Computed values

| Compound | System | Theory | Remark | E_rel (reference: polar phase) [meV per 10-atom cell] |
|---|---|---|---|---|
| CuInP2S6-type monolayer of CuInP2Se6 | in a form with no polar shift, on the polar form's lattice | PBEsol | not checked against measurements | 61 |